First-principles data

Task: estimate the r2SCAN result for In1 Ti1 Zn1 Zr1 (space group P4mm).
Answer: avg. Bader vol. (Zr) 17.1 Å3, avg. Bader vol. (Ti) 13.4 Å3, avg. Bader vol. (Zn) 19.8 Å3 and avg. Bader vol. (In) 24.8 Å3